r2SCAN, for the best-conducting or the mean polarisation run on Ga9Pd2Ho3 (Immm, orthorhombic) (remark: above a zero of ε1 at 0.96 eV that is too damped to count) finished: lowest plasmon energy for the electric field along the most conductive direction or averaged over directions = 14.62 eV
Boltzmann equation in r2SCAN+rVV10 run on ordered MgTe0.75Se0.25 (P-4m2, tetragonal) finished: highest-to-lowest directional ratio of lattice thermal conductivity κl at room temperature obtained by solving the BTE with r2SCAN force constants = 1.24, minimum over directions of the lattice thermal conductivity κl at room temperature from r2SCAN Boltzmann transport = 8.70 W/(m K), mean fractional phonon linewidth ⟨Γ/ω⟩ at room temperature from vdW-corrected r²SCAN = 0.8 %, r2SCAN BTE lattice thermal conductivity at room temperature, averaged over x, y and z = 10.09 W/(m K)
DFT-r2SCAN run on SnRb4O4 (P-1, triclinic) finished: bulk modulus B0 = 34 GPa
Boltzmann equation in r2SCAN, with Gd's mass set to 88.9 run on InGd3O6 (R-3, rhombohedral), temperature: 300, mass of: Gd, mass: 88.9 finished: r²SCAN BTE mode-averaged phonon linewidth normalized by frequency at room temperature with mass substitution on one element = 1.62 %, relative coherence contribution to the lattice thermal conductivity at room temperature (BTE, r2SCAN, one element's mass changed) = 4.97 %, four-phonon contribution to the total scattering rate of heat-carrying phonons at room temperature with one element's mass modified (BTE, r2SCAN) = 2.7 %, phonon mean free path at 50% cumulative lattice thermal conductivity at room temperature (BTE, r2SCAN, one element's mass changed) = 89.3 nm
the bands' velocities (r2SCAN, with PBEsol's spin-orbit correction) run on MgIr2Be2 (P4/mbm) finished: r2SCAN plasma frequency = 2.93 eV
r2SCAN, from the elastic constants run on ZnLi2GeO4 (Pc, monoclinic) finished: longitudinal elastic wave velocity of the polycrystalline aggregate = 6.03 km/s, polycrystalline transverse sound velocity = 3.30 km/s, Debye characteristic temperature from elastic data = 496 K
r2SCAN+D4 run on ordered BiTe0.5Se2.5 (P21/m, monoclinic) finished: formation energy = -0.19 eV per atom
DFT-r2SCAN run on RhSrGe2(150) surface (Cmcm, orthorhombic) finished: E_surf = 0.84 J/m2
DFT-r2SCAN run on Nd2Te4O11 (C2/c, monoclinic) finished: κph,a (300 K, r2SCAN BTE) = 2.57 W/(m K), phonon thermal conductivity along b at room temperature from r²SCAN Boltzmann transport calculations = 2.02 W/(m K), phonon thermal conductivity along the c axis at room temperature from r2SCAN Boltzmann transport calculations = 1.96 W/(m K), phonon MFP at 50% of cumulative κL at room temperature from the Boltzmann transport equation with r2SCAN = 29.7 nm, isotropic average of the lattice thermal conductivity tensor at room temperature without isotopic disorder (phonon Boltzmann equation, r2SCAN meta-GGA) = 2.04 W/(m K), 4-phonon to total scattering rate ratio for heat-carrying modes (phonon BTE, r2SCAN, 300 K) = 11.1 %
DFT-r2SCAN run on Fe3Mn(111) surface (Pm-3n, cubic) finished: WF = 3.97 eV
r2SCAN+rVV10 run on Cu2SrKTe4 (I4mm, tetragonal) finished: transparency bandwidth above the lowest plasmon energy = 0.31 eV, hyperbolic bandwidth = 1.78 eV, CIELAB chroma C*ab = 33, lightness L* = 59, redness (a*) = 31, colour coordinate b* = 9
r2SCANh run on ordered Hg0.5Cd0.5O (C2/m, monoclinic) finished: static k value = 8.4